Si(100) contacted by Zr2Si, with In segregated at the interface | r2SCAN with HSE06 band edges (remark: this method failed its lab check) | n-type Schottky barrier height: 0.40 eV | p-type Schottky barrier height: 0.72 eV